First-principles data

DD-RSH-CAM gives Wᵢ in tetragonal zinc orthostannate [No. 91] (remark: the guest may have taken a host atom's site; this charge state isn't settled) a W–O nearest-neighbour bond length for charge +6 of 1.80 angstrom, a W–O nearest-neighbour bond length for charge +5 of 1.87 angstrom and a W–O nearest-neighbour bond length for charge +4 of 1.95 angstrom.
r2SCAN meta-GGA predicts that Wᵢ in cubic scandium oxide [No. 206] has a W–O nearest-neighbour bond length for charge +6 of 1.89 angstrom, a W–O nearest-neighbour bond length for charge +5 of 1.94 angstrom, a W–O nearest-neighbour bond length for charge +4 of 1.99 angstrom, a W–O nearest-neighbour bond length for charge +3 of 2.08 angstrom, a W–O nearest-neighbour bond length for charge +1 of 2.16 angstrom and a W–O nearest-neighbour bond length for charge 0 of 2.19 angstrom.